Computed values

hexagonal molybdenum dinitride (#181) was studied in DFT (PBEsol) (remark: doubtful: two programs disagree under PBEsol), where its formation energy equals -0.05 eV/atom.
Within r2SCAN meta-GGA, orthorhombic TlNaSeTe (#24) (remark: doubtful) is found to have a static dielectric constant of 12.2.
trigonal Cu2YP2 (#164) was studied in HSE06 hybrid DFT, where its calculated band gap equals 0.00 eV.
Within DFT (PBEsol), Hg5MgS4Te2 (P3m1) (remark: without LO-TO splitting) is found to have a highest zone-center phonon frequency of 326 cm-1.
trigonal SP2O6F2 (#147) was studied in rVV10, where its volume equals 12.5 Å³/atom.
trigonal AlBNP (#156) (-2% uniaxial strain parallel to [1-100]) was studied in DD-PBE0, where its calculated smallest direct gap equals 2.092 eV.
hexagonal AlNb5C2 (#187) was studied in DFT (PBEsol), where its density of states within about 0.2 eV of the Fermi level equals 0.591 states/eV per atom.
Within DFT (PBEsol), cubic IrNaRb2O6 (#225) is found to have a formation energy of -1.08 eV/atom.